Computed values

GFN1-xTB (tight binding) gives ordered Sn0.25Si0.75 (Pmmn) (remark: without LO-TO splitting) a highest phonon wavenumber at q = 0 (without LO–TO splitting) of 489 cm^-1.
hybrid DFT (HSE06) gives RuCo2NiSi8 (P4/mmm) ((001) in-plane biaxial strain of +3%) an electronic density of states near the Fermi level (within about 0.4 eV) of 0.301 states/eV per atom.
DFT-PBEsol predicts that ScAlWO6 (P312) has a calculated minimum direct band gap of 2.835 eV.
DFT (r2SCAN) predicts that RhNi (P4/mmm) has an electron-phonon resistivity at 300 K of 7.1 μΩ·cm. In the lab, Ni0.5Rh0.5 (alloy, Fm-3m) shows a resistivity of 40.9 μΩ cm.
hybrid DFT (HSE06) gives InAl2P3 (P3m1) ((0001) in-plane biaxial strain of +0.5%) a calculated minimum direct band gap of 2.749 eV.
PET-MAD-S 1.6 (machine-learned potential) gives Ca4GaP (P4/mmm) a volume per atom of 29.6 Å3/atom.
r2SCAN+D3(BJ) gives TiSe2 (titanium diselenide) (P63mc) a unit cell dimension a of 3.532 Å, a c of 12.33 Å, a mass density of 5.131 g/cm3, an average nearest-neighbor distance of 2.545 Å, a minimum first-shell coordination distance d_min of Se of 2.543 Å and a d_max from Se to its first coordination shell of 2.548 Å. In experiments on TiSe2 (hexagonal, P-3m1), the density is 5.26 g/cm³.
DFT (r2SCAN) gives LaZnSi (I41md) a phonon-induced electrical resistivity parallel to the basal plane at 300 K of 157.1 μΩ·cm, a phonon-limited resistivity along the c axis at 300 K of 160.2 μΩ·cm, an electron-phonon coupling strength λ of 1.577 and an electronic mean free path ℓ at 300 K of 1.862 nm.
HISS predicts that HfZn3 (Pm-3m) has a volume per atom of 16.4 Å3/atom.
hybrid DFT (HSE06) predicts that Pt5Ag (Cmmm) has a min. optical phonon freq. at Γ (imag. as negative) of 95.58 cm^-1.
DFT-PBEsol gives Rb4AuI3 (Cmmm) a bulk modulus K of 11 GPa.
mTASK gives KLi3TiS4 (P-43m) a mh* (harmonic average over directions) of 2.372 m_e.